Calculated properties

crystal; symmetry; functional; remark; mean electron mass [m_e]
scandium zinc hafnium oxide (Sc2ZnHfO6); R3; r²SCAN; -; 1.57
LiAlSiO4; I-4; r²SCAN; -; 0.50
sodium gallium tin sulfide (NaGaSnS4); I-4; HSE06; -; 0.39
Be4SeO3; P-43m; rSCAN; -; 0.44
lithium aluminum disulfide; P3m1; r²SCAN; -; 0.58
CaICl; C2/m; HSE06+D3(BJ); -; 0.89
gallium aluminum nitride (GaAl4N5); I4/m; WC; -; 0.45
Cu2InAlTeSe3; P1; PBEsol; doubtful: the gap is so narrow that the bands may be inverted; 0.05
scandium aluminum nitride (ScAl4N5); I-4m2; MS0; -; 0.51
InAl4PAs4; Cm; r²SCAN; doubtful; 0.34
Ag2SbAlSe4; I-4; r²SCAN; -; 0.71
SnMoS2Se2; P-6m2; HSE06; -; 0.56
AgAlSiO4; I-4; PBEsol; -; 0.43
BaMgSe2O6; R-3; r²SCAN; -; 1.66
lithium strontium rhodium fluoride (LiSrRhF6); P312; HISS; doubtful; 6.05
Li2HgGeTe4; I-42m; HSE06; doubtful; 0.14
lanthanum aluminum tantalum oxide (LaAlTa2O8); Imm2; MS1; -; 1.27
GeSn2S2Se4; P3m1; r2SCAN+rVV10; doubtful: the gap is so narrow that the bands may be inverted; 0.37
Mg4SnGeO8; P3m1; r²SCAN; -; 0.39
sodium thallium indium chloride (Na2TlInCl4); P2/m; LDA; doubtful; 0.60
In3GaSe3S; Cm; r2SCAN+rVV10; -; 0.14
beryllium lead zinc sulfide (BePbZn2S4); I-42m; LDA; -; 0.34
InGaBAlAs4; Pm; HSE06; -; 0.08
sodium lithium iodide (Na4LiI5); Immm; r²SCAN; -; 0.29